[LDA] InGa2Al3P6 (Cm): hole conductivity effective mass (directional harmonic mean) = 0.330 m₀
[LDA] Ti2AgIn (P4mm), (110) surface, 7.0 Å film: work function φ = 4.42 eV
[LDA] As1 Ga1 In1 Sb1 (No. 160), germanium substitutional on gallium, 1 in every 7 substituted: ΔE_sub = 0.93 eV
[PBEsol] Ge1 Si3 Sn2 (100) surface (No. 119), 6.2 Å film with H-terminated surfaces: slab thickness between the outermost non-H nuclei = 4.173 Å, d_min (non-H atoms only) = 2.387 Å
[rev-vdW-DF2] Ge8 S4 Se1 Te3 (No. 8): enthalpy of formation = -0.22 eV atom⁻¹
[PBEsol] GaAlN2 (P3m1), (11-20) surface, 4.7 Å film: electron affinity χ = 3.90 eV
[PBEsol] MnS (R-3m): calculated max. energy gap near EF = 0.325 eV, calculated gap between the highest occupied and lowest unoccupied levels = 0.325 eV
[PBE] NiAs-type PtSb (11-20) surface, 4.2 Å thick: density of states within about 0.2 eV of the Fermi energy = 0.367 states/eV per atom